First-principles data

crystal; system; method; remark; greatest force pulling the departing fragment back [eV/Å]; rise of the departing fragment at the greatest force [Å]
F-modified hydroxylated m-HfO2(-111) (2.3 terminal + 2.3 bridging OH/nm², 4.6 OH/nm² replaced by F); recoil ejection of HfF from the surface, Hf at z_top − 1.19 Å (z_top = highest atom), HfF kicked as one unit along the outward normal with its shared ligands, bonded to the surface via 5 Hf-O, 1 Hf-F and 1 F-Hf, A = 1.31 nm², T = 0 K, 19.54 eV recoil, single trajectory, fragment = kicked atoms + ligands that went with them − any that came off; r²SCAN molecular dynamics; may be off, as the trajectory didn't conserve energy well; 7.34; 1.01